Computed values

## Si-I, interstitial Mn (Mn_{i}), charge +1, spin 2, about C3v symmetry, nucleus: Si with 4 Si at 2.35 to 2.43 Å and 1 Mn at 2.40 Å, 2.4 Å from the atom with the most spin
HSE06 results
remark: the isotropic part lacks core polarization
smallest-magnitude principal value of the ²⁹Si hyperfine tensor: 13.7 MHz
²⁹Si principal hyperfine coupling constant (intermediate in magnitude): 13.7 MHz
²⁹Si HF tensor principal value A_ii (largest in magnitude): 17.8 MHz